Formula & Symmetry & Case & Functional & Result \\
\hline
hexagonal La2O3 & P-3m1 & N on O's site next to interstitial H & PBE0 & transition level above valence band (0/-2) 4.49 eV \\
ThOSe & P4/nmm & F at the O position & HSE06 & transition level above valence band (+1/0) 1.60 eV; transition level below conduction band (+1/0) 0.01 eV \\